Calculated properties

r2SCAN meta-GGA run on V2Fe in Cmcm, orthorhombic, using the Ti2Fe cell parameters (remark: doubtful) finished: DOS near E_F (about ±0.2 eV) = 0.832 states/eV per atom, DOS spin polarization near E_F = 35.65 %, highest spin moment of any atom = 2.589 μB
AM05 run on CuSi in Immm, orthorhombic finished: DOS near E_F (about ±0.2 eV) = 0.254 states/eV per atom, average v_F = 8.632 10⁵ m/s
DFT (PBEsol) run on PtGe in P3m1, on the lattice of SnGe finished: DOS near E_F (about ±0.2 eV) = 0.895 states/eV per atom
AM05 run on Mn2CoGa in F-43m, cubic, biaxial ε_∥ = +1.2%, (001) plane finished: DOS near E_F (about ±0.2 eV) = 1.311 states/eV per atom, average v_F = 1.723 10⁵ m/s, DOS spin polarization near E_F = -37.96 %, highest spin moment of any atom = 2.884 μB